Simulation summary

| formula | symmetry | case | method | remark | specific surface energy [J m⁻²] |
|---|---|---|---|---|---|
| (001)-oriented beta-OsP4 surface | - | 18.7 Å film | DFT-LDA | doubtful: it includes the strain energy of another functional's geometry | 2.02 |
| (001)-oriented FePd3Cu surface | Cmcm, #63 | 3.9 Å film | GAM | doubtful: it includes the strain energy of another functional's geometry | 1.42 |
| Pt3Sn | P63/mmc | (10-10) surface, 9.8 Å film | DFT-LDA | doubtful: it includes the strain energy of another functional's geometry | 1.47 |
| (110)-oriented VWMoRu surface | F-43m, #216 | 8.7 Å film | MS1 | doubtful: it includes the strain energy of another functional's geometry | 2.99 |
| (010)-oriented ScZnSn surface | Pnma, #62 | 8.6 Å film | DFT (PBEsol) | - | 1.14 |
| Ti2PtAl3 | P63/mmc | (10-10) surface, 4.5 Å film | DFT (PBEsol) | - | 1.79 |
| (0001)-oriented Mg3BN3 surface | P63/m, #176 | 4.5 Å film | PET-OMat-S (machine-learned potential) | - | 0.63 |
| Sc4SiTe3 | I4/mmm | (100) surface, 8.5 Å film | DFT (PBEsol) | - | 0.52 |
| Cs4HgP2 | R-3m | (11-20) surface, 9.2 Å film | vdW-DF3-opt2 | doubtful: it includes the strain energy of another functional's geometry | 0.30 |
| Ba3Pd2Ge4 | C2/m | (110) surface, 11.9 Å film | DFT (PBEsol) | - | 0.81 |
| (100)-oriented Mg2Cd3S3Se2 surface | Imm2, #44 | 4.2 Å film | HSE06 hybrid DFT | - | 0.36 |
| BiF3 | Pnma | (100) surface, 13.0 Å film | HSE06 hybrid DFT | - | 0.43 |
| (110)-oriented Nb5Te4 surface | I4/m, #87 | 21.8 Å film | r2SCAN meta-GGA | - | 0.38 |
| Sc6IrAs2 | P-62m | (10-10) surface, 12.6 Å film | DFT (PBEsol) | - | 1.07 |
| (100)-oriented TiMo2Al2 surface | P4/mbm, #127 | 6.7 Å film | SevenNet-0 (machine-learned potential) | - | 1.77 |
| (11-20)-oriented Zr2ZnN surface | R-3m, #166 | 8.1 Å film | DFT (PBEsol) | - | 2.01 |
| (100)-oriented NiAg2Cu4 surface | I4mm, #107 | 5.5 Å film | DFT (PBEsol) | doubtful: the cells may differ in a second way, such as a distortion that only some of them made, so their differences needn't come from the stated change | 1.67 |
| (010)-oriented CoPS surface | Pmn21, #31 | 4.4 Å film | r2SCAN meta-GGA | - | 1.62 |
| (110)-oriented Y5Ru4Ga surface | P4/mmm, #123 | 9.6 Å film | DFT-LDA | doubtful: it includes the strain energy of another functional's geometry | 1.67 |
| (010)-oriented SrInClBr2 surface | P21/m, #11 | 11.8 Å film | r²SCAN+SOC | - | 0.21 |
| (010)-oriented R-Nb2O5 surface | - | 3.8 Å film | r²SCAN+D3(BJ) | doubtful: it includes the strain energy of another functional's geometry | 0.78 |
| (11-20)-oriented Ti4AlC2S surface | P-6m2, #187 | 7.8 Å film | DFT-LDA | doubtful: it includes the strain energy of another functional's geometry | 2.69 |
| (10-10)-oriented PbCdSe2 surface | P63mc, #186 | 3.7 Å film | rSCAN | doubtful: it includes the strain energy of another functional's geometry | 0.28 |
| HfGe2 | Cmcm | (110) surface, 11.0 Å film | DFT (PBEsol) | - | 1.74 |
| (010)-oriented PbS surface | P21/m, #11 | 8.0 Å film | r2SCAN meta-GGA | - | 0.25 |
| PtNi2 | I41/amd | (001) surface, 5.5 Å film | r2SCAN meta-GGA | - | 2.09 |
| Hf2PtNiSi2 | R3m | (11-20) surface, 6.3 Å film | HSE06 hybrid DFT | doubtful: it includes the strain energy of another functional's geometry | 2.41 |
| (001)-oriented In2Al surface | C2/c, #15 | 8.9 Å film | HISS | doubtful: it includes the strain energy of another functional's geometry | 0.51 |
| (110)-oriented SrMg3Cu surface | P21/m, #11 | 8.1 Å film | DFT (PBEsol) | - | 0.72 |
| (0001)-oriented Cs2TaBr6 surface | P-3m1, #164 | 6.3 Å film | DFT-LDA | doubtful: it includes the strain energy of another functional's geometry | 0.08 |
| (100)-oriented ZrAu3 surface | Pmmn, #59 | 9.6 Å film | HSE06 hybrid DFT | doubtful: it includes the strain energy of another functional's geometry | 1.39 |
| (100)-oriented SrZnRhSn2 surface | P4/nmm, #129 | 4.6 Å film | WC | doubtful: it includes the strain energy of another functional's geometry | 0.81 |